First-principles data

crystal & case & functional & remark & segregation energy from an interstitial site in bulk CuAl2 (negative if bound) (most stable site) [eV] \\
\hline
interstitial H at the (211) twin boundary in θ-CuAl2 & one solute atom per 0.74 nm² & RPBE & not checked against measurements & -0.05 \\